DFT results

[r2SCAN+rVV10] hydrogenated a-C containing 36 atom % H (C96H54 supercell), reaction C=C + H2O → C(OH)-CH of one molecule with one C=C bond, at one 1.37 Å bond picked for a low product, with the attacked C bonded to 1 H and 2 C, and the double bond's other C to 3 C at angles of 108° and 127° to the bond, in the product (remark: the glass is a bond-switching model): QTAIM charge of the attacked C center = 0.55 e, Bader charge of the double bond's other C = -0.02 e, atoms-in-molecules (AIM) net charge of the molecule's oxygen = -1.20 e, q_Bader(transferred H) = 0.05 e